Calculated properties

crystal & symmetry & method & mean atomic volume [Å3/atom] \\
\hline
HfNiIrSn & F-43m & r²SCAN & 16.3 \\
Ba2MgCu2 & P4/mbm & r²SCAN & 30.6 \\